Computed values

RPBE on rescaled r²SCAN geometries predicts that an isolated [100] nanowire with a diameter of 1 nm, made of CuAl2 (I4/mcm, no. 140) (33 atoms per repeat, as Al22Cu11) (remark: partly reconstructed from the ideal cut) has a N(E_F) of 0.336 states/(eV atom).
PBEsol on rescaled r²SCAN geometries gives a freestanding 2.99-nm-thick (0001)-oriented thin film of Ru (P63/mmc, no. 194) (14 atomic layers, with 7.9 N atoms/nm² adsorbed in an ordered layer on the top face) an electronic density of states D(E_F) per atom of the conducting material of 0.896 states/(eV atom).
LDA on PBEsol geometries predicts that randomly located nickel vacancy defects (V_Ni) in Ni2Si (Pnma, no. 62) (12.0 per 100 lattice sites, or 18% of the Ni sites) has a N(E_F) of 0.44 states/(eV atom).
PBEsol on rescaled r²SCAN geometries gives a freestanding 1.74-nm-thick (111)-oriented thin film of CoSi2 (Fm-3m, no. 225) (17 atomic layers, both faces Si-terminated and cut 1.53 Å above the next Si layer) a N(E_F) of 0.352 states/(eV atom).
LDA on PBEsol geometries gives randomly located silicon vacancy defects (V_Si) in V3Si (Pm-3n, no. 223) (6.2 per 100 lattice sites, or 25% of the Si sites) (remark: many defects may have changed form on relaxing) a N(E_F) of 1.2 states/(eV atom).
DFT (r2SCAN) predicts that an isolated [2-1-10] nanowire with a diameter of 1.21 nm, made of WC (P-6m2, no. 187) (32 atoms per repeat, as W16C16) (remark: magnetic here, unlike the bulk, perhaps spuriously; functionals differ widely on its moments; its moments gain little, and may vanish with more k-points) has a N(E_F) of 0.373 states/(eV atom).
RPBE on rescaled r²SCAN geometries predicts that a free-standing 0.96 nm diameter [111] nanowire of IrAl (Pm-3m) (28 atoms per repeat, as Al14Ir14) (remark: functionals differ widely on its moments) has a N(E_F) of 0.693 states/(eV atom).
RPBE on rescaled r²SCAN geometries predicts that a free-standing 0.18 nm thick (010) film of PtSi (Pnma) (1 atomic layer) (remark: as cut, the layer is separate chains rather than a bonded sheet; partly reconstructed from the ideal cut) has a smeared DOS at E_F (Fermi level inside the gap) of 0.189 states/(eV atom).
DFT (r2SCAN) predicts that a freestanding 1.71-nm-thick (110)-oriented thin film of NiSi2 (Fm-3m, no. 225) (9 atomic layers) has a N(E_F) of 0.300 states/(eV atom).
DFT (PBEsol) predicts that a random distribution of Al on the Ta sublattice of TaN (P-6m2, no. 187) (2.9 per 100 lattice sites, or 6% of the Ta sites) has a N(E_F) of 0.24 states/(eV atom).
LDA on PBEsol geometries gives randomly located molybdenum vacancy defects (V_Mo) in Mo3Al (Pm-3n, no. 223) (3.1 per 100 lattice sites, or 4% of the Mo sites) a N(E_F) of 0.45 states/(eV atom).
PBEsol + non-self-consistent spin-orbit coupling on rescaled r²SCAN geometries predicts that a freestanding 0.7-nm-thick (110)-oriented thin film of Ta (Im-3m, no. 229) (3 atomic layers, with 6.5 O atoms/nm² adsorbed in an ordered layer on the top face) has an electronic density of states D(E_F) per atom of the conducting material of 1.32 states/(eV atom).